With DFT-r2SCAN, we obtain for PtIr₂Cr₃Zr₆ in Cmmm, #65 (remark: without LO-TO splitting) a highest-frequency Γ mode without LO–TO splitting of 226 cm⁻¹.